With DFT-PBE, we obtain for hexagonal Na3Bi (space group P6_3/mmc) an a of 5.472 Å, a unit-cell parameter c of 9.732 Å, a crystal density of 3.658 g/cc and a nearest-neighbor distance averaged over all atoms of 3.197 Å. When it is measured, a = 5.448, c = 9.655 Å (Na3As type) and the density is 3.7 g/cm³ (X-ray density).